First-principles data

Ca₃Nb₄Pb₃S₁₆ in #12
functional: GGA-PBEsol
mean radius of the first coordination shell around the calcium site: 3.262 angstrom